Calculated properties

| crystal | symmetry | case | functional | remark | result |
|---|---|---|---|---|---|
| Ag8In2Sn | C2/m | (100) surface, 14.3 Å film | r2SCAN+D3(BJ) | doubtful | D(E) averaged from about 0.2 eV below to about 0.2 eV above E_F 0.337 states/eV per atom |
| CaCu2Si | R-3m | (10-10) facet, thickness t = 3.5 Å | GGA-PBEsol | - | D(E) averaged from about 0.2 eV below to about 0.2 eV above E_F 0.406 states/eV per atom |
| ordered AgBr0.5Cl1.5 | Pm | 2D sheet, 1 monolayer | v2-sregTM | - | D(E) averaged from about 0.2 eV below to about 0.2 eV above E_F 1.110 states/eV per atom |
| WCuAl | P3112 | (0001) surface, 4.2 Å film | r2SCAN+SOC | - | D(E) averaged from about 0.2 eV below to about 0.2 eV above E_F 0.890 states/eV per atom |
| Sr2CuSi | R3m | (11-20) surface, 10.4 Å film | HSE06 hybrid DFT | - | D(E) averaged from about 0.2 eV below to about 0.2 eV above E_F 0.464 states/eV per atom |
| Ca3Zn | Pnma | (010) facet, thickness t = 9.9 Å | HSE06 hybrid DFT | - | D(E) averaged from about 0.2 eV below to about 0.2 eV above E_F 0.832 states/eV per atom |
| Ta2Mo5 | R-3m | (10-11) facet, thickness t = 3.8 Å | GGA-PBEsol | - | D(E) averaged from about 0.2 eV below to about 0.2 eV above E_F 1.278 states/eV per atom |
| HfAsP | P4/nmm | (100) surface, 14.3 Å film | r2SCAN+SOC | - | D(E) averaged from about 0.2 eV below to about 0.2 eV above E_F 0.301 states/eV per atom |
| Sr3Al2Ge2 | - | (010) surface slab, thickness ≈ 7 Å | SOGGA | - | D(E) averaged from about 0.2 eV below to about 0.2 eV above E_F 0.621 states/eV per atom |
| La3RuTe | C2/m | (010) facet, thickness t = 6.5 Å | r2SCAN meta-GGA | - | D(E) averaged from about 0.2 eV below to about 0.2 eV above E_F 0.900 states/eV per atom |
| SrAl2H2 | P-3m1 | - | OFR2 | - | D(E) averaged from about 0.2 eV below to about 0.2 eV above E_F 0.047 states/eV per atom |
| CaFeNiAs2 | I-4m2 | (100) facet, thickness t = 7.9 Å | GGA-PBEsol | not the ground state | D(E) averaged from about 0.2 eV below to about 0.2 eV above E_F 0.791 states/eV per atom; degree of spin polarisation around E_F -18.92 %; maximum local spin moment 1.496 μB |